Calculations on GaAlSb2 [R3m] with GGA-PBE yield a computed energy gap of 0.2 eV. With GFN1-xTB (tight binding), we obtain for 2H-silicon carbide [P63mc] (from an initial WZ structure) a ΔE relative to P63mc (form 1) of 24.89 meV per atom. Calculations on NbVO4 [Cmmm] (+1% equibiaxial strain in (100)) with GGA-PBE yield an average volume per atom of 11 A^3/atom. With PET-OMat-S (machine-learned potential), we obtain for half-Heusler NiHfSi (-1.5% equibiaxial strain in (001)) an average volume per atom of 16 A^3/atom.